{"compound": "breaking of the Ge–H bond in Ge(OH)3-H by aqueous OH⁻", "system": "3 further explicit waters, etchant at 1 mol/L, associative path", "method": "ωB97M-V/C-PCM//B3LYP-D4", "remark": "this method missed its lab check", "relative free energy of the product complex (PC) at 25 °C, with the sum of the isolated reactants set to zero [kJ/mol]": -22.8}
{"compound": "the gas-phase dissociative electron attachment e⁻ + HfHCl3 → HfCl3 + H⁻", "method": "PBE0-D3(BJ)//ωB97X-D3(BJ)", "remark": "not checked against measurements", "thermochemical onset at 0 K [eV]": 2.54}
{"compound": "Ir", "space_group": "Fm-3m", "system": "slip by 1/6[11-2] on (111), under 3% tensile strain along the plane's normal, counting the work against that constant stress", "method": "DFT (r2SCAN)", "magnitude of the slip vector [Å]": 1.570}
{"compound": "wurtzite Al0.75Sc0.25N(0001) thin-film capacitor with its top and bottom Cr(111) electrodes shorted together", "system": "8 cation planes thick, ordered alloy with zigzag chains of the rarer cation, bcc Cr strained to fit the film, abrupt single-domain model", "method": "RPBE on r2SCAN+rVV10 geometries", "remark": "the same calculation in r2SCAN+rVV10 missed its lab check; the electrode is strained by up to 7.1%; an electrode reconstructed; sensitive to spin; includes any change in the interface's bonding", "change in electron barrier height on polarisation reversal (pointing away from the electrode minus towards it) [eV]": -0.06}
{"compound": "Si(111) surface with its remaining dangling bonds terminated by H", "system": "reaction Si2H6(g) → Si2H5* + H* (dissociative adsorption) at two neighbouring top atoms (bare Si and bare Si), 1.15 nm² cell", "method": "RPBE//r2SCAN+rVV10", "remark": "r2SCAN+rVV10 missed its lab check on barriers; the saddle may be that of another motion", "activation barrier relative to the adsorbed state [eV]": 0.11, "TS energy vs. separated reactants [eV]": 0.20, "barrier for the reverse reaction [eV]": 2.19, "overall reaction barrier, maximum energy rise from any state to a subsequent state [eV]": 0.20}
{"compound": "IGZO (InGaZnO4)", "space_group": "P2/m, no. 10", "system": "N substitutional on O, with its cations ordered, on the O site with 3 In + 1 Zn neighbours at a mean 2.12 Å, net spin 1 μB at charge +4 and 2 μB at charge +3, in a metastable form at charge +3", "method": "hybrid DFT (HSE06)", "remark": "it has rearranged away from the named sites; one charge is never the lowest (negative U); an unsure charge correction; such barriers missed their lab check, and real ones can be far lower", "classical hole capture barrier at charge +3 from the configuration coordinate diagram [eV]": 0.51}
{"compound": "SiH3SiH2SiH2* fragmentation step giving SiH2SiH2* + SiH3* on a NiSi(111) slab with an Ni/Si mixed termination", "method": "harmonic transition-state theory on r2SCAN+rVV10//rev-vdW-DF2", "remark": "the same calculation in rev-vdW-DF2 missed its lab check on barriers", "log₁₀ of the forward rate constant k_f (s⁻¹) at 200 °C": 6.6, "log₁₀ of the forward rate constant k_f (s⁻¹) at 300 °C": 7.5, "log₁₀ of the forward rate constant k_f (s⁻¹) at 400 °C": 8.1, "log10 of the reverse rate constant in s⁻¹ at 300 °C, per site at unit coverages": -4.2}
{"compound": "single Br atom on freestanding graphene with one C monovacancy", "method": "r2SCAN+rVV10", "remark": "r2SCAN+rVV10 missed the one such barrier measured; the atom probably desorbs more easily than it passes", "penetration barrier through the sheet from the landing site [eV]": 5.43}
{"compound": "the gas-phase dissociative ionization e⁻ + IrO2F2 → IrO2F + F⁺ + 2 e⁻", "method": "PBE0-D3(BJ)//ωB97X-D3(BJ)", "remark": "not checked against measurements", "thermochemical onset at 0 K [eV]": 19.63}
{"compound": "gas-phase adduct of MoBr4 with Si2H6 preceding the silylation step that forms Mo(SiH3)Br3 and SiH3Br", "system": "triplet", "method": "PBE0-D3(BJ)//ωB97X-D3(BJ)", "remark": "not checked against measurements", "relative enthalpy at 298 K (vs. separated reactants) [kJ/mol]": -15.3}
{"compound": "vitreous La2Si2O7", "system": "reaction Si-O + H2O → Si-OH + H-O of one molecule with one Si-O bond, at one 1.59 Å bond picked as typical, with the attacked Si bonded to 4 O, and the leaving O to 1 Si and 2 La at angles of 95° and 119° to the bond, at the transition state", "method": "r2SCAN+rVV10", "remark": "a learned potential made the glass; other bonds change too; the attacked bond doesn't fully break", "Bader charge on the attacked Si atom [e]": 3.23, "atoms-in-molecules (AIM) net charge of the leaving oxygen [e]": -1.48, "AIM charge on the oxygen atom from the reactant molecule [e]": -1.40, "Bader effective charge of the H atom that undergoes transfer [e]": 0.63}
{"compound": "clean (0001) facet of Ru", "system": "reaction HfCpCl3 → Hf(C5H5)Cl2* + Cl* (HfCpCl3 = trichloro(cyclopentadienyl)hafnium) at a full inhibitor layer of acetylacetone (enol) (bound by Hacac → C5H7O2* + ½ H2; 2.5 per nm²), less one molecule per cell,, 1.57 nm² cell", "method": "r2SCAN+rVV10", "remark": "not checked against measurements; the inhibitors move aside, over an unknown barrier", "adsorbed-product state energy with respect to the isolated reactants [eV]": -1.98}